Task: estimate the r2SCAN+D3(BJ) result for K2 Te1 [Fm-3m, No. 225] (remark: without LO-TO splitting).
Answer: highest Γ-point phonon frequency 113 cm-1

Task: estimate the DFT-PBE result for Ba1 Hf1 O6 Sr1 Ti1 [F-43m, No. 216] ((001)-plane biaxial strain: -1.5%).
Answer: calculated energy gap 2.47 eV

Task: estimate the PET-OMat-S (machine-learned potential) result for Ir1 Mo1 Si1 [F-43m, No. 216].
Answer: shear modulus (VRH average) 64.64 GPa, VRH Young's modulus 176.9 GPa, elastic stiffness c11 284.7 GPa, elastic stiffness c12 193.0 GPa, elastic stiffness c44 81.34 GPa and Poisson's ratio from the Hill-averaged bulk and shear moduli 0.368

Task: estimate the DFT-PBE result for Cl1 Li1 Ni1 O6 [P312, No. 149].
Answer: calculated energy gap 1.09 eV